At the DFT-PBEsol level, intermetallic MnCoPt in I4mm (+1.5% biaxial strain in the (100) plane, other dimensions held) (remark: doubtful) shows an energy difference ΔE with respect to the unstrained lattice of 6.069 meV atom⁻¹.
According to vdW-DF2, the sodium niobium oxide NaNbO₃ in R3c (+1.5% uniaxial strain along [0001], other dimensions held) has an energy difference ΔE with respect to the unstrained lattice of 1.425 meV atom⁻¹ and an axial stress under uniaxial loading (tensile positive) of 2.284 GPa.
At the PET-MAD-S 1.6 (machine-learned potential) level, GeSi₂O₆ in C2 (+1% biaxial strain in the (001) plane) shows an energy difference ΔE with respect to the unstrained lattice of 0.653 meV atom⁻¹ and a mean in-plane stress (negative in compression) of 0.805 GPa.
According to PBE+D3(BJ), the indium gallium sulfide InGaS₂ in P3̄m1 (-1.5% biaxial strain in the (0001) plane) has an energy difference ΔE with respect to the unstrained lattice of 3.970 meV atom⁻¹ and a mean in-plane stress (negative in compression) of -1.727 GPa.